Calculated properties

crystal & symmetry & functional & calculated electronic band gap [eV] \\
\hline
LaO$_{6}$SbTi & P312 & GGA-PBE & 2.81 \\